| crystal | space group | system | functional | remark | result | experiment |
|---|---|---|---|---|---|---|
| zircon gadolinium orthovanadate | - | substitutional Bi impurity at the vanadium site, 1 of 6 replaced | PBEsol | - | calculated widest gap near the Fermi level 1.952 eV; calculated gap between filled and empty levels 1.952 eV | - |
| InAl2NP2 | I-4m2, No. 119 | - | HSE06 | - | calculated widest gap near the Fermi level 1.033 eV; calculated gap between filled and empty levels 1.033 eV | - |
| BaAgBiS3 | P2_1/m, No. 11 | - | DD-r²SCANH | - | calculated widest gap near the Fermi level 2.144 eV; calculated gap between filled and empty levels 2.144 eV | - |
| silver tetracyanoborate (AgBC4N4) | P-43m, No. 215 | substitutional Cl impurity at the Ag site, 1 of 4 replaced | DD-r²SCANH | - | calculated widest gap near the Fermi level 6.916 eV; calculated gap between filled and empty levels 6.916 eV | - |
| chalcopyrite magnesium germanium diphosphide | - | - | vdW-DF3-opt2 | - | calculated widest gap near the Fermi level 1.399 eV; calculated gap between filled and empty levels 1.399 eV | MgGeP2 (sphalerite, F-43m): band gap 2.0 eV |
| Zn2Sn2P3Sb | C2, No. 5 | neutral Zn monovacancy, 32-atom host supercell | PBE0 | - | calculated widest gap near the Fermi level 1.144 eV; calculated gap between filled and empty levels 1.144 eV | - |
| CsCuZrSe3 | Cmcm, No. 63 | neutral Cu-on-Se antisite defect (4-fold site), 36-atom host supercell | r²SCAN+rVV10 | - | calculated widest gap near the Fermi level 1.039 eV; calculated gap between filled and empty levels 0.000 eV | - |
| Hf2Zr2S7Se | P3m1, No. 156 | substitutional Br impurity at the S site (site 1 of 7), 1 of 28 replaced | DD-RSH-CAM | doubtful | calculated widest gap near the Fermi level 0.799 eV; net spin moment of the cell 0.500 μB; largest spin moment on one atom 0.078 μB | - |